Calculated properties

Compound	Space group	Functional	Electron effective mass m* [m_e]
Ba₂YInAg₂S₂Se₄	C2/m	r2SCAN	0.25